formula & system & functional & remark & transition level above valence band of orthorhombic Hf0.5Zr0.5O2 (+4/+3) [eV] & transition level above valence band of orthorhombic Hf0.5Zr0.5O2 (+3/+2) [eV] \\
\hline
an O vacancy with added 2 H near the interface of orthorhombic Hf0.5Zr0.5O2(100) on amorphous SiO2 & 0.7 Å into the orthorhombic Hf0.5Zr0.5O2 from interface 1 & TASK & one site in one model; a metastable level in HSE06; the passivant doesn't stay bonded at the defect; its depth differs with its charge; the same calculation in HSE06 missed its lab check & 3.08 & 0.78 \\